α-phase AlF3(11-20), reaction Al* + F* + SiH4(g) → AlH* + SiH3F(g) at a top Al atom (originally bonded to 5 F), 1.39 nm² slab cell
functional: ωB97M-V//r2SCAN+rVV10
remark: not checked against measurements
reaction energy of the ligand's uptake: 0.54 eV

a-HfO2 surface, F surface density 6.7 nm⁻², reaction Hf(NMe2)3* + F* + Ga(NMe2)3(g) → Hf(NMe2)4* + GaF(NMe2)2(g) at a top Hf atom (originally bonded to 5 F and 1 O), 1.19 nm² slab cell
functional: r2SCAN+rVV10
remark: not checked against measurements; a state may be metastable; one patch of a glass that a learned potential made; the surface is metastable, as it has a lower form
reaction energy of the ligand's uptake: 1.64 eV

fluorine-passivated α-Al2O3(0001) with 10.2 fluorine atoms per nm², reaction AlBr2* + F* + HBr(g) → AlBr3* + HF(g) at a top Al atom (originally bonded to 3 F and 3 O), 1.37 nm² cell of a rebuilt version of the surface
functional: HSE06-D3(BJ)//r2SCAN+rVV10
remark: not checked against measurements; a state may be metastable; the starting site has a lower form; the surface has many rebuilt forms, and lower ones may exist
reaction energy of the ligand's uptake: 0.23 eV